orthorhombic In3AlAs4 (indium aluminum arsenide) (Amm2) by evGW@r2SCAN => calculated largest gap near E_F 0.766 eV, calculated E_LUMO − E_HOMO 0.766 eV
monoclinic MoPAs (110) surface (C2/m), slab thickness = 11.8 Å by DFT-r2SCAN => mean density of states in a window of roughly ±0.2 eV centred on E_F 0.454 states/eV per atom